Computed values

Compound, Symmetry, Theory, Distance to the next valence band [eV]
hexagonal cesium tin antimonide CsSnSb, P6₃mc, r²SCAN+rVV10, 0.76
orthorhombic sodium phosphide NaP₅, Pnma, r²SCAN, 0.00
tetragonal Tl₂MgSiS₄, I-42m, r²SCAN, 0.37
(ClF2)(BF4), P21/c, r²SCAN+rVV10, 0.00
tetragonal rubidium sodium holmium chloride Rb₂NaHoCl₆, I4/m, r²SCAN+rVV10, 0.00
Li2ZnCl4, Fd-3m, r²SCAN, 0.00
monoclinic LiSrIBr₂, P2₁/m, r²SCAN+rVV10, 0.07
trigonal K₂Mg₂Si₂O₇, P-31m, r²SCAN, 0.00